Simulation summary

| Compound | Symmetry | Case | Method | Remark | Result | expt. |
|---|---|---|---|---|---|---|
| Al5As3Sb2 | Cm | (010) surface plane, thickness t = 4.2 Å | HSEsol | - | theoretical Eg^dir 2.464 eV | - |
| Ba2Ag2NiO2Se2 | I4/mmm | - | r²SCAN | - | near-Fermi-level density of states (DOS, window half-width ≈ 0.4 eV) 0.166 states/eV per atom; spin polarization around the Fermi energy -70.63 %; largest single-site spin moment (m_max) 1.518 Bohr magnetons | - |
| Mn4ZnGaC2 | P-6m2 | neutral Ga vacancy, 32-atom cell, from the pure elements | r2SCAN+rVV10 | - | formation energy 2.01 eV | - |
| θ-alumina | C2/m | W at the Al position (W(Al)) (4-fold site), substitution level 1/12 | PBEsol0 | doubtful | theoretical widest DOS gap near the Fermi level EF 2.982 eV | undoped Al2O3 (θ, C2/m): band gap = 7.4 eV |
| K3BiO4 | P-1 | (100) surface plane, thickness t = 12.1 Å | HISS+SOC | - | theoretical Eg^dir 3.574 eV | - |
| Ga2Al3N5 | C2/m | neutral O interstitial, 40-atom cell, from the pure elements | r²SCAN | - | formation energy 1.72 eV | - |
| Y4Ga2O | I4/mmm | (100) surface plane, thickness t = 9.0 Å | r²SCAN | doubtful: the cells may differ in a second way, such as a distortion that only some of them made, so their differences needn't come from the stated change | WF 2.76 eV | - |
| CaMgSb2 | Pmmn | - | HISS | doubtful: the k-points may have missed a band edge, or a crossing of bands | theoretical Eg^dir 0.831 eV | - |
| KTlI2 | R-3m | (11-20) surface plane, thickness t = 12.3 Å | mTASK | - | E_vac − E_CBM 0.41 eV | - |
| CuAuAl2Se4 | I-4 | - | LDA | doubtful: it includes the strain energy of another functional's geometry | enthalpy of mixing ΔH_mix from the I-42d end members CuAlSe2 and AuAlSe2 2.620 meV/atom | - |
| CsTlIn2I4 | P2/m | K at the Cs position (K(Cs)), substitution level 1/4 | RS-DDH | - | theoretical widest DOS gap near the Fermi level EF 3.079 eV; theoretical highest occupied to lowest unoccupied eigenvalue gap 3.079 eV | - |
| La2AuCu | Pmn21 | (110) surface, 7.9 Å film | HSE12 | - | theoretical Eg 0.00 eV | - |
| PtTeSe4 | P-1 | two-dimensional (2D) nanosheet, 2 layers thick | HSEsol | - | E_vac − E_CBM 4.70 eV | - |
| PdCu3 | P63/mmc | - | HISS | - | near-Fermi-level density of states (DOS, window half-width ≈ 0.2 eV) 0.222 states/eV per atom | - |
| Pd5CuIn2 | Pbam | - | GGA-PBEsol | - | near-Fermi-level density of states (DOS, window half-width ≈ 0.4 eV) 0.434 states/eV per atom | - |
| Ni3ZnSi2 | P6/mmm | neutral Zn vacancy (V(Zn)), 36-atom supercell, referenced to the pure elements | PET-MAD-S 1.6 (machine-learned potential) | - | formation energy 1.70 eV | - |